Simulation summary

LAK on r2SCAN geometries run on low-density a-InGaZnO4 (ρ = 5.24 g/cm³), O atom (neighbours Ga at 1.80 Å (which has 3 O), Zn at 1.94 Å (4 O), Zn at 1.95 Å (4 O); 2.91 Å from the defect) at an O vacancy holding one H (charge +1; as H on metal; the missing O was bonded to 2 Ga and 1 Zn; nearest metals Ga at 1.7 Å, Ga at 1.8 Å, Zn at 3.4 Å, Ga at 3.9 Å and In at 3.9 Å) (remark: such values missed their lab check; a learned potential made the glass) finished: ¹⁷O QCC (C_Q) = -4.66 MHz, asymmetry parameter of the nuclear quadrupole interaction = 0.74